{"compound": "alpha-quartz silica", "space_group": "P3221", "system": "B–Ga complex (B_{Si}–Ga_{Si}), in its lowest form at each charge", "method": "HSE", "remark": "the pair may not be bound; not checked against measurements", "lowest principal value of the elastic dipole (positive if it expands the crystal) (charge -2, Fermi level at the valence band top) [eV]": -3.9, "middle principal value of the elastic dipole (positive if it expands the crystal) (charge -2, Fermi level at the valence band top) [eV]": -2.6, "highest principal value of the elastic dipole (positive if it expands the crystal) (charge -2, Fermi level at the valence band top) [eV]": 2.4}
{"compound": "o-hafnium oxide", "space_group": "Pca21", "system": "N–H complex (N_{O}–H_{i}), charge +1, spin 1/2, on the O site with 3 Hf at a mean 2.10 Å, about C1 symmetry, nucleus: Hf with 6 O at 2.02 to 2.21 Å and 1 N at 2.49 Å, 2.49 Å from the atom with the most spin", "method": "HSE", "remark": "this charge is never the stable one; the electron may be partly the host's own", "net spin on the atom (in its Voronoi cell) [electrons]": 0.024, "net p spin on the atom (in its PAW sphere) [electrons]": 0.004, "net d spin on the atom (in its PAW sphere) [electrons]": 0.011}